Computed values

Q: What does r²SCAN+rVV10 give for the reaction O-H* + AlMe3 → O-AlMe2* + CH4 (first ligand exchange) on GaAs(110), with one OH on each top Ga and one H on each top As (1.35 nm² cell)?
A: The new Al-O bond length in the product is 1.76 Å.